Formula; Case; Method; r(Rh–Cl) of the scissile bond [angstrom]; MBO(Rh–Cl) for the bond broken during the reaction; r(Al–H) of the scissile bond [angstrom]; MBO(Al–H) for the bond broken during the reaction; Rh–H distance (bond formed in the reaction) [angstrom]; Mayer bond order for the rhodium–hydrogen bond established in the course of the reaction
gas-phase RhCl(CO)2···AlH3 adduct formed prior to ligand exchange to RhH(CO)2 and AlH2Cl; singlet; ωB97X-D3(BJ); 2.32; 0.92; 1.91; 0.33; 1.63; 0.63